* In$_2$BaO$_4$ (001) (P2$_1$/c, No. 14), top layer O, then BaIn$_2$O$_2$: DFT (r2SCAN) perpendicular relaxation of the outermost oxygen atoms away from the slab's central plane 0.10 Å
* Mo$_2$RuSe$_4$ (P$\bar{1}$, No. 2), H in an interstitial position (H$_{\mathrm{i}}$): r²SCAN with HSE06 band edges trap level E$_t$ − E$_v$ (1+/0) 0.82 eV, trap depth E$_c$ − E$_t$ (1+/0) 0.10 eV
* aluminum antimonide (AlSb), migration of the Sb interstitial, path: the easiest: r²SCAN+rVV10 on a learned potential's paths migration energy barrier 0.61 eV
* cubic BAs (F-43m), As on B's site next to Si on B's site: DFT (r2SCAN) binding energy of the complex for As$_{\mathrm{B}}^{••}$ + Si$_{\mathrm{B}}^{•}$ ⇌ (As$_{\mathrm{B}}$-Si$_{\mathrm{B}}$)$^{•••}$ (positive = bound) -0.88 eV, binding energy of the complex for As$_{\mathrm{B}}^{•}$ + Si$_{\mathrm{B}}^{•}$ ⇌ (As$_{\mathrm{B}}$-Si$_{\mathrm{B}}$)$^{••}$ (positive = bound) -0.48 eV, binding energy of the complex for As$_{\mathrm{B}}^{×}$ + Si$_{\mathrm{B}}^{•}$ ⇌ (As$_{\mathrm{B}}$-Si$_{\mathrm{B}}$)$^{•}$ (positive = bound) -0.09 eV
* rutile titanium dioxide, O-site Si (Si$_{\mathrm{O}}$): hybrid DFT (HSE06) 300 K emission peak width (FWHM) for capture of a VBM hole by the +3 charge state 0.66 eV
* diamond-cubic Ge (Fd-3m), Be on Ge's site: hybrid DFT (HSE06) (remark: further charges may be stable) trap level E$_t$ − E$_v$ (0/1-) 0.01 eV, trap depth E$_c$ − E$_t$ (0/1-) 0.75 eV, trap level E$_t$ − E$_v$ (1-/2-) 0.05 eV, trap depth E$_c$ − E$_t$ (1-/2-) 0.72 eV [measured: Ge (Fd-3m): defect level above the valence band 24 meV (for Be, acceptor, photoionisation energy), defect level above the valence band 24.81 meV, or 0.02481 eV (for Be, acceptor), defect level above the valence band 0.06 eV (for Be, acceptor, second level)]
* CaFeO3 (Pnma), neutral Ca vacancy, Ca-rich: r²SCAN+U defect formation enthalpy ΔH$_f$ 9.3 eV
* CuScY (001) (Pnma, No. 62), top layer Y, then Cu: DFT (r2SCAN) tensile surface stress τ averaged over in-plane directions 1.2 N/m